DFT results

## ZnMe2 adsorbed on hydroxylated monoclinic HfO2(-111), with 2.3 terminal OH and 2.3 bridging OH per nm², coverage 0.76 per nm², intact
HSE06-D3//r²SCAN+rVV10 results
remark: not checked against measurements
adsorption energy (negative if bound): -1.19 eV

## Σ41 (540)[001] symmetric tilt grain boundary in CsCl-type RhAl
PBEsol + Landauer transport results
remark: the same calculation in r2SCAN missed its lab check on pure metals' clean boundaries; a lower structure may exist
specific resistance: 1.57 fΩ m²
mean electron reflection probability: 40.2 %
Landauer conductance per area: 0.2554 ×10¹⁵ S/m²

## In (I4/mmm), body-centred tetragonal structure, in tension along [110], other stresses relaxed
PBEsol results
remark: the same calculation in r2SCAN missed its lab check; in r2SCAN the structure is unstable, or nearly so, even before it's strained; so low a stress is rough, and there may be a later peak; the functionals may not fail in the same way; earlier instabilities weren't tested
ideal tensile strength (first peak of the true stress): 0.11 GPa

## 4H-SiC, nearest-neighbor O_{C}–B_{Si} pair, 4H polytype, charge 0, spin 1/2, on the hexagonal site of C and the quasi-cubic site of Si, about Cs symmetry, nucleus: Si with 4 C at 1.88 to 1.92 Å, 2.63 Å from the atom with the most spin
r²SCAN on HSE06 geometries results
net spin on the atom (in its Voronoi cell): 0.044 electrons

## Lu1 Ru2 Si2 (I4/mmm), r²SCAN geometry
LAK results
ballistic conductance per area (across the (001) plane): 0.669 ×10¹⁵ S/m²
ballistic conductance per area (across the (100) plane): 0.544 ×10¹⁵ S/m²
ballistic conductance per area (across the (110) plane): 0.509 ×10¹⁵ S/m²
ballistic conductance per area (across the (101) plane): 0.570 ×10¹⁵ S/m²
ballistic conductance per area (across the (111) plane): 0.514 ×10¹⁵ S/m²

## gas-phase dissociative electron attachment e⁻ + GeCl2(NMe3) → GeCl2⁻ + NMe3
B2GP-PLYP-D3(BJ)//ωB97X-D3(BJ) results
remark: not checked against measurements
thermochemical threshold energy at 0 K: -0.18 eV

## beta-Si3N4 (0001) with 6.0 OH and 6.0 NH groups per nm², HfI4 adsorbed, in-plane cell area 1.50 nm²
transition-state theory on r²SCAN+rVV10 results
remark: not checked against measurements; includes a surface proton's move; the slab has a lower form
Arrhenius activation energy of molecular desorption (250 °C): 1.46 eV
log10 of the prefactor of molecular desorption in s⁻¹ (250 °C): 18.3
log10 of the rate constant of molecular desorption in s⁻¹ (150 °C): 0.9
log10 of the rate constant of molecular desorption in s⁻¹ (250 °C): 4.3
log10 of the rate constant of molecular desorption in s⁻¹ (350 °C): 6.5
log10 of the rate constant of molecular desorption in s⁻¹ (450 °C): 8.1

## amorphous InGaZnO4 of low density (5.24 g/cm³), H atom (of a hydroxyl; nearest O at 0.967 and 2.29 Å; its O has In at 2.12 Å (which has 5 O), Zn at 2.19 Å (5 O), In at 2.32 Å (5 O)) at interstitial H (charge -1; as a hydroxyl; nearest metals Zn at 2.4 Å, In at 2.7 Å, Zn at 2.8 Å, In at 2.9 Å and In at 2.9 Å)
HSE06 on r²SCAN geometries results
remark: such values missed their lab check, which had only other elements; a learned potential made the glass; it may ionize in a larger cell; metals trap two of the electrons, and in HSE06 such forms are almost never as stable as charge +1
quadrupole coupling C_Q of ²H: 0.294 MHz
field-gradient asymmetry η: 0.04

## isolated neutral Cd–Au diatomic system, pair potential normalized to the Coulomb repulsion of the bare nuclei, lowest electronic state obtained
scalar-relativistic r²SCAN results
remark: not checked against measurements
screening function (0.4 Å apart): 0.0612
screening function (0.45 Å apart): 0.0479
screening function (0.5 Å apart): 0.0383
screening function (0.6 Å apart): 0.0255
screening function (0.7 Å apart): 0.0171
screening function (0.8 Å apart): 0.0115

## a-SiO2 with CH3 bonded to surface Si at 4.1 groups/nm², surface C atom (bonded to 3 H, and to F of the adsorbate; 2.6 Å below the adsorbate-free surface's top heavy atom) beside reacted F2 (split into F (on Si) and CH3F (with CH3 from the slab, with no bond to the surface)), surface coverage 0.69 nm⁻²
PBEsol ΔSCF on r²SCAN+rVV10 geometries results
remark: its lab check passed, but had no case like this; one small patch, and a learned potential made the glass; other products may be lower
core-level C 1s binding energy (from the vacuum level of the adsorbate-free surface, calibrated to one measured line): 291.38 eV

## intermediate in the aqueous cleavage of the Sn-O bond of Sn(OH)3-OIn(OH)2(H2O) (a cluster model of an oxide of In, Ga, Zn or Sn, such as IGZO or ITO) by HCl, 3 further explicit waters, etchant at 1 mol/L, its parts already together, a path on which the metal first binds the new group; at this point: with the bond whole and a new group other than water on the metal
B3LYP-D4/C-PCM results
Sn-O distance (bond to the leaving group): 2.124 Å
Sn-Cl distance (new bond): 2.462 Å
angle between the new bond and the bond to the leaving group: 92 degrees

## T-phase (P42/nmc) ZrO2 (110) film with 6 layers of metal ions and vacuum on both sides, Miller indices referred to a 3.6 × 3.6 × 5.2 Å cell, 2 HF adsorbed per 26 Å² surface cell on each side
r²SCAN+rVV10 results
remark: not checked against measurements; sensitive to the arrangement of H; the k-mesh can miss a band edge
ionisation energy (mean of both faces): 7.53 eV
electron affinity (mean of both faces): 2.79 eV
calculated band gap (counting any surface states): 4.73 eV

## amorphous In-Zn-O with In:Zn = 1:3, H atom (neighbours Zn at 1.74 Å (which has 5 O), Zn at 1.84 Å (4 O); nearest O at 2.30 and 2.35 Å) with the most spin in its sphere at interstitial H (charge 0; as H on metal; nearest metals Zn at 1.7 Å, Zn at 1.8 Å, Zn at 2.8 Å, Zn at 2.9 Å and In at 2.9 Å)
LAK on r²SCAN geometries results
remark: a learned potential made the glass; the structure isn't a minimum in HSE06; this form is never the stable one in HSE06
isotropic ¹H hyperfine coupling: 754 MHz
principal ¹H hyperfine value (smallest in size): 752 MHz
principal ¹H hyperfine value (middle in size): 754 MHz
principal ¹H hyperfine value (largest in size): 757 MHz

## HfO2 (polar orthorhombic Pca2₁) doped with Al on 6.25% of the cation sublattice and charge-balanced by vacancies on 1.56% of O sites, Hf30Al2O63 SQS (one configuration), (001) film strained biaxially by +2%, collective polarization reversal, o-t-o path
r²SCAN+rVV10 results
remark: not checked against measurements; the tetragonal structure is no minimum here, so the path may pass by others
energy of the reversed state relative to the start, with the dopants left in place: 32.6 meV per formula unit
spontaneous polarization (half the charge switched along c): 36.0 μC/cm²

## amorphous In-Ga-O with In:Ga = 1:1, In atom (bonded to 6 O; 2.80 Å from the defect) at an O vacancy holding one H (charge -1; as H on metal; the missing O was bonded to 3 In and 1 Ga; nearest metals Ga at 1.7 Å, In at 1.8 Å, In at 2.5 Å, Ga at 3.6 Å and Ga at 3.7 Å)
r2SCAN results
remark: such values missed their lab check, which had only other elements; a learned potential made the glass; metals trap two of the electrons, and in HSE06 such forms are almost never as stable as charge +1
quadrupole coupling C_Q of ¹¹⁵In: -176 MHz
field-gradient asymmetry η: 0.25

## gas-phase dissociative electron attachment e⁻ + Zn(MeCp)2 → Zn(MeCp) + MeCp⁻
PBE0-D3(BJ)//ωB97X-D3(BJ) results
remark: not checked against measurements
thermochemical threshold energy at 0 K: 0.88 eV